DFT results

octafluorocyclobutane adsorbed on Si(100)-(2×1), with one H on each dimer atom, adsorbed as the whole molecule, 0.85 per square nanometre
functional: HSE06-D3//r²SCAN+rVV10
remark: not checked against measurements
energy of adsorption, negative when adsorption is favorable: -0.23 eV

CH3NH2(ads) on the mixed Si–Ti termination of C54-TiSi2(131) (unit cell edges a < b < c)
functional: r²SCAN+rVV10//rev-vdW-DF2
remark: the same calculation in rev-vdW-DF2 missed its lab check
Ead (negative = bound): -1.74 eV
formation energy relative to CH4(g), NH3(g) and H2(g): -0.59 eV

TiBr4 adsorbed on bare α-Al2O3(0001), coverage 0.73 per nm², intact
functional: HSE06-D3//r²SCAN+rVV10
remark: not checked against measurements; partly dissociated, with a bond stretched by over 18%
energy of adsorption, negative when adsorption is favorable: -3.74 eV

CH2NH on Al/Ir-terminated IrAl(110)
functional: optB88-vdW//rev-vdW-DF2
remark: the same calculation in rev-vdW-DF2 missed its lab check
Ead (negative = bound): -1.60 eV
formation energy relative to CH4(g), NH3(g) and H2(g): 0.75 eV

adsorbed N atom on the bare (110) surface of RuAl, adsorbate density 1.00 nm^-2
functional: RPBE
remark: the same calculation in r2SCAN+rVV10 missed its lab check
energy of adsorption, negative when adsorption is favorable: -5.60 eV
E(adsorbate/surface) − E(surface) − ½E(N2): -0.54 eV

ZnEt2 adsorbed on hydroxylated monoclinic HfO2(-111), with 2.3 terminal OH and 2.3 bridging OH per nm², coverage 0.76 per nm², intact
functional: HSE06-D3//r²SCAN+rVV10
remark: not checked against measurements
energy of adsorption, negative when adsorption is favorable: -1.62 eV

CF2/r-TiO2(110) (clean), adsorbed as the whole molecule, 0.87 per square nanometre
functional: HSE06-D3//r²SCAN+rVV10
remark: not checked against measurements; depends on the slab's thickness
energy of adsorption, negative when adsorption is favorable: -1.63 eV

N2H4 on Cl-terminated Si0.5Ge0.5(100)-(2×1), with one Cl per dimer atom, adsorbed as the whole molecule, 0.82 per square nanometre
functional: RPBE-D3//r²SCAN+rVV10
remark: not checked against measurements; one random arrangement of the alloy
energy of adsorption, negative when adsorption is favorable: -0.47 eV

CO adsorbed on Ru(0001) precovered with 1 ML H in fcc hollows, adsorbed as the whole molecule, 0.99 per square nanometre
functional: RPA@PBEsol//r²SCAN+rVV10
remark: not checked against measurements
energy of adsorption, negative when adsorption is favorable: -0.28 eV

thiophene adsorbed on β-Si3N4(0001) with 6.0 NH2 and 6.0 NH per nm², adsorbed as the whole molecule, 0.67 per square nanometre
functional: HSE06-D3//r²SCAN+rVV10
remark: not checked against measurements
energy of adsorption, negative when adsorption is favorable: -0.46 eV

CH3CH(CH3)OH/γ-TiAl(110) (Al-terminated)
functional: RPBE//rev-vdW-DF2
remark: the same calculation in rev-vdW-DF2 missed its lab check
Ead (negative = bound): -0.28 eV
formation energy relative to CH4(g), H2O(g) and H2(g): 2.31 eV

NH3/α-cristobalite SiO2(101) with 4.9 NH2 nm⁻², adsorbed as the whole molecule, 0.61 per square nanometre
functional: rev-vdW-DF2//r²SCAN+rVV10
remark: not checked against measurements; the surface is metastable, as it has a lower form
energy of adsorption, negative when adsorption is favorable: -0.38 eV

SiH3CH3* on Si-terminated t-WSi2(112)
functional: RPBE//rev-vdW-DF2
remark: the same calculation in rev-vdW-DF2 missed its lab check
Ead (negative = bound): 0.15 eV
formation energy relative to CH4(g), SiH4(g) and H2(g): 0.47 eV

atomic Cl adsorbed on hydroxylated bixbyite Y2O3(111), with 3.1 bridging OH per nm², adsorbate density 0.52 nm^-2
functional: RPBE-D3//r²SCAN+rVV10
remark: not checked against measurements; the gap nearly closes, so it's sensitive to the cell and method
energy of adsorption, negative when adsorption is favorable: -2.17 eV
E(adsorbate/surface) − E(surface) − ½E(Cl2): -0.87 eV

Cl adatom on Mo(110) precovered with 8.9 Cl atoms per nm², A = 1.12 nm²
functional: rev-vdW-DF2
remark: this method missed its lab check on clean surfaces
Ead (negative = bound): -2.91 eV
change in adsorbate binding energy from the clean surface (positive = weakened, negative = strengthened): 1.51 eV

PF3 adsorbed on Si-terminated MnP-type RhSi(011) (axes b < a < c)
functional: r²SCAN+rVV10//rev-vdW-DF2
remark: the same calculation in rev-vdW-DF2 missed its lab check
Ead (negative = bound): -1.45 eV
formation energy relative to HF(g), PH3(g) and H2(g): -2.85 eV

Mo(CO)6 on a suspended single layer of MoS2, adsorbed as the whole molecule, 0.72 per square nanometre
functional: RPBE-D3//r²SCAN+rVV10
remark: not checked against measurements
energy of adsorption, negative when adsorption is favorable: -0.42 eV

HCl on Ge(111) terminated by one H atom per surface Ge atom, adsorbed as the whole molecule, 0.80 per square nanometre
functional: HSE06-D3//r²SCAN+rVV10
remark: not checked against measurements
energy of adsorption, negative when adsorption is favorable: -0.18 eV

octafluorocyclobutane adsorbed on 4H-SiC(0001), with one OH on each top Si atom, adsorbed as the whole molecule, 1.02 per square nanometre
functional: rev-vdW-DF2//r²SCAN+rVV10
remark: not checked against measurements; an idealized termination
energy of adsorption, negative when adsorption is favorable: -0.26 eV

NH2 on clean Cu(100), adsorbed as the whole molecule, 0.99 per square nanometre
functional: r²SCAN+rVV10
remark: this method missed its lab check
energy of adsorption, negative when adsorption is favorable: -2.87 eV

HfI4 adsorbate on an a-Si2N2O slab (areal densities in nm⁻²: NH2 = 1.7, OH = 3.4, NH = 3.4), adsorbed as the whole molecule, 0.85 per square nanometre
functional: rev-vdW-DF2//r²SCAN+rVV10
remark: not checked against measurements; one small patch, and a learned potential made the glass; the surface is metastable, as it has a lower form; a bond of the surface opens
energy of adsorption, negative when adsorption is favorable: -1.40 eV

HCl/fluorinated w-ZnO(10-10) (11.9 F nm⁻²), adsorbed as the whole molecule, 0.75 per square nanometre
functional: HSE06-D3//r²SCAN+rVV10
remark: not checked against measurements; the surface is metastable, as it has a lower form; at best metastable, as a reacted form is lower in r2SCAN+rVV10
energy of adsorption, negative when adsorption is favorable: -0.35 eV

adsorbed NH3 on Al-terminated Al3Ta(110)
functional: rev-vdW-DF2
remark: this method missed its lab check
Ead (negative = bound): -0.86 eV

HfCl4 on Hf/N-terminated HfN(100)
functional: r²SCAN+rVV10//rev-vdW-DF2
remark: the same calculation in rev-vdW-DF2 missed its lab check; the program warned about an electronic state
Ead (negative = bound): -4.99 eV
formation energy relative to Hf(s), HCl(g) and H2(g): -10.84 eV